DFT (PBEsol) run on P_Mo substitutional defect at the coincidence-site interface of tetragonal-phase MoSi2(110) and N-terminated TiN(111), Γ = 1/0.71 atoms/nm², 4:9 interface supercell, twisted by 0.1°, TiN lattice strained 0.9% and 0.6% (remark: not checked against measurements; an idealized interface, with no sites tried inside the TiN; the solute relaxes over 1 Å off that site) finished: segregation energy from a substitutional site in bulk MoSi2 (negative if bound) (most stable site) = -4.68 eV